The (100) surface of IrNi4 (I4/m) (8.4 Å film) was studied in optPBE-vdW (remark: doubtful: it includes the strain energy of another functional's geometry), where its E_surf equals 2.53 J m-2.
Within r2SCAN, Ni₇PdFe₄ (P1̄) is found to have a unit cell dimension a of 4.409 Å, a b-axis lattice constant of 5.037 Å, a cell parameter along the c axis of 6.627 Å, a mass density of 8.973 g cm⁻³, a mean nearest-neighbour distance of 2.447 Å and a closest atom–atom distance of 2.402 Å.
Within PBEsol, Ni₂PdCo₃ (P4/mmm) is found to have an atomic volume of 11.2 A^3/atom.
Within GAM, the (112̄0) surface of ZnNiIrSr (R3m) (8.4 Å thick film) is found to have a work function of 3.67 eV.
Within r2SCAN, the (010) surface of Rh2O3 (Pbcn) (10.3 Å film) is found to have a mean nearest-neighbour distance of 1.983 Å, a distance between the top and bottom atomic planes of the slab of 9.636 Å and a closest atom–atom distance of 1.867 Å.
The (001) surface of PtU (Cmcm) (9.9 Å thick film) was studied in PBEsol+SOC, where its work function equals 3.87 eV.
Within HSE06, the (001) surface of FeCr2S4 (C2/m) (15.3 Å film) is found to have a magnetic moment of 1.01 Bohr magnetons per atom.
V_Gd⁰ in Gd₂SrO₄ (Fd3̄m) (supercell size: 28 atoms, reference: pure elements) was studied in r2SCAN, where its formation energy equals 13.05 eV.
Ir_Co in Al₅CoSc₃ (Amm2) (1/4 substitution) was studied in AM05 (remark: doubtful: it includes the strain energy of another functional's geometry), where its substitution energy E_sub equals -1.09 eV.
V_Al⁰ in Al₂GaY₈ (P1̄) (supercell size: 33 atoms, reference: pure elements) was studied in HSE06 (remark: doubtful: it includes the strain energy of another functional's geometry), where its formation energy equals 1.97 eV.
Within PET-OMat-S (machine-learned potential), Ga_Tl⁰ in GaTlLi₂Se₄ (I4̄) (supercell size: 64 atoms, reference: pure elements) is found to have a formation energy of -1.07 eV.
Within DD-RSH-CAM, K_Y (site 2 of 4) in Y₄Ba₃O₉ (R3) (1/8 substitution) is found to have a calculated highest occupied to lowest unoccupied eigenvalue gap of 1.666 eV, a M_tot per cell of 2 μB and a maximum site-projected spin moment of 0.826 μB.
The (010) surface of KAsF6 (C2/m) (11.5 Å film) was studied in PBEsol, where its valence band maximum below the vacuum level equals 9.50 eV.
Within HSE06, Bi₂Ge₂O₇ (C2/m) is found to have a calculated lowest direct bandgap of 3.156 eV.
MnAl (Pm-3m) was studied in PBEsol, where its magnetic moment equals 0.92 Bohr magnetons per atom.
Mgᵢ⁰ in AuIr₂La₃Mg₃ (P31m) (periodic cell with 27 atoms) was studied in HISS, where its density of states within about 0.4 eV of the Fermi energy equals 0.503 states/eV per atom.
Within HSE06, a (101) film of CdO (about 10 Å thick, with Hg for the outermost Cd) is found to have a calculated E_gap of 2.20 eV.
Within BEEF-vdW, the (110) surface of PtTa₅ (C2/m) (12.7 Å thick film) is found to have a work function of 3.94 eV.
The (001) surface of Ba2PN3 (P-1) (18.8 Å film) was studied in HISS+SOC, where its valence band maximum below the vacuum level equals 4.06 eV.
The (100) surface of CoZrSi (Pnma) (6.4 Å thick film) was studied in r2SCAN, where its density of states within about 0.2 eV of the Fermi energy equals 0.684 states/eV per atom.
Within HSE06, the (100) surface of ordered Hg₀.₂Zn₀.₈S₀.₂Te₀.₈ (Imm2) (6.4 Å thick film) is found to have a calculated E_gap of 2.40 eV.
Within PBEsol, a neutral Lu vacancy in Sr2LuNbO6 (P21/c) (40-atom cell) is found to have a M_tot per cell of 3 μB and a maximum site-projected spin moment of 0.238 μB.
Within HSE06, a neutral Ga-on-Pt antisite (next to 3 Ca, 2 Ga and 4 Sn) in Ca2Pt2GaSn3 (Cm) (32-atom cell, from the pure elements) (remark: doubtful: it includes the strain energy of another functional's geometry) is found to have a formation energy of 2.03 eV.
The (112̄0) surface of ordered AlP₀.₂As₀.₂Sb₀.₆ (R3m) (4.2 Å thick film) was studied in PBEsol, where its EA equals 3.79 eV.
Within HSE06, Sb_Se (site 1 of 8) in a sheet of ordered Hf₀.₆Ti₀.₄Se₁.₆Te₀.₄ (1/16 substitution) is found to have a calculated highest occupied to lowest unoccupied eigenvalue gap of 0.000 eV.
Within HSE06, Ta_Zr (8-fold site) in NiZr₅Sb₃ (P6₃/mcm) (1/20 substitution) is found to have a substitution energy E_sub of 1.14 eV.
Within HSE06, the (112̄0) surface of CuYSe₂ (P3m1) (8.1 Å thick film) is found to have an E_surf of 0.56 J m-2.
Within r2SCAN, Pb_In (next to 5 In and 6 Pd) in InPd (C2/m) (1/15 substitution) is found to have a density of states within about 0.4 eV of the Fermi energy of 0.353 states/eV per atom.
Within PBEsol+D3(BJ), Al3GaSe6 (Cm) (remark: doubtful: it includes the strain energy of another functional's geometry) is found to have a formation energy per atom of -0.64 eV/atom.
In₇Te₁₀ (R32) was studied in vdW-DF2 (remark: doubtful: it includes the strain energy of another functional's geometry), where its formation energy per atom equals -0.25 eV/atom.
Within HSE06, Zr₃C₂N (P3̄m1) is found to have a density of states within about 0.2 eV of the Fermi energy of 0.143 states/eV per atom.
ZnHg₂STe₂ (I4̄m2) was studied in LDA, where its calculated highest occupied to lowest unoccupied eigenvalue gap equals 0.000 eV.